* InGaZnO$_{4}$ quenched into the amorphous state at 270 K ps⁻¹, O atom (bonded to 1 In, 2 Ga and 1 Zn; to 1 In and 2 Ga without the defect; 3.92 Å from the defect) at an O vacancy holding one H (charge +1; as H on metal; the missing O was bonded to 1 In and 3 Zn; nearest metals Zn at 1.9 Å, Zn at 1.9 Å, Zn at 2.3 Å, In at 2.4 Å and Ga at 3.6 Å): r2SCAN (remark: not checked against measurements; a learned potential made the glass; without the cell's charged background, about 0.2 eV higher per unit of positive charge; with the core hole its sign may differ) initial-state chemical shift of the O 1s binding energy from its mean in the defect-free film 0.45 eV, initial-state O 1s core-level binding energy shift relative to the same atom in the defect-free structure 0.13 eV